- gamma''-NbNi3: LAK density of states N(E) averaged over approximately EF ± 0.2 eV 0.426 states/eV per atom, mean carrier speed at the Fermi energy 3.979 10⁵ m/s
- Ga2Al2As3Bi (Cmm2): PBEsol volume 25 A^3/atom
- In3GaS2Se4 (P1): LDA (remark: doubtful: it includes the strain energy of another functional's geometry) mixing energy relative to Ga2SSe2 and In2SSe2 in the Imm2 structure 2.016 meV/atom
- Zr4NiCu (I422): r2SCAN heat of formation -0.2 eV per atom